DFT results

Sc10C3Bi4 in I4/mmm was studied in r²SCAN, where its L* (CIELAB colour) equals 64, its a* equals 1, its color parameter b* equals -5 and its C* value in CIELAB color space equals 5.
Sc2Ru3Ir in P63/mmc was studied in r²SCAN, where its L* (CIELAB colour) equals 84, its a* equals 0.00, its color parameter b* equals 3 and its C* value in CIELAB color space equals 3.
Within r²SCAN, Th3SnC in Cmcm is found to have a L* (CIELAB colour) of 79, an a* of 1, a color parameter b* of 5 and a C* value in CIELAB color space of 5.
Within r²SCAN, TiRuGa in I4mm is found to have a L* (CIELAB colour) of 76, an a* of 0.00, a color parameter b* of -2 and a C* value in CIELAB color space of 2.
Mg2Zr2Rh3 in R-3m was studied in r²SCAN, where its L* (CIELAB colour) equals 77, its a* equals -3, its color parameter b* equals 10 and its C* value in CIELAB color space equals 10.
Within r²SCAN, Hf5Ru6Al in Immm is found to have a L* (CIELAB colour) of 75, an a* of 2, a color parameter b* of 4 and a C* value in CIELAB color space of 4.
Within r²SCAN, TiNb3Ir4 in P4/mmm is found to have a L* (CIELAB colour) of 80, an a* of -1, a color parameter b* of -3 and a C* value in CIELAB color space of 3.
Ir3Cu in C2/m was studied in r²SCAN, where its L* (CIELAB colour) equals 89, its a* equals 1, its color parameter b* equals 2 and its C* value in CIELAB color space equals 3.
Within r²SCAN, ordered Sr0.5Ca0.5Sn3 in R-3m is found to have a L* (CIELAB colour) of 88, an a* of 0.00, a color parameter b* of 1 and a C* value in CIELAB color space of 1.
Mg5Zn2Ga5 in C2/m was studied in r²SCAN, where its L* (CIELAB colour) equals 90, its a* equals -2, its color parameter b* equals -1 and its C* value in CIELAB color space equals 2.
Within r²SCAN, Hf5ZrIn6 in Cmmm is found to have a L* (CIELAB colour) of 75, an a* of 1, a color parameter b* of 3 and a C* value in CIELAB color space of 3.
FePS in Pmn21 was studied in r²SCAN, where its L* (CIELAB colour) equals 72, its a* equals -2, its color parameter b* equals -3 and its C* value in CIELAB color space equals 4.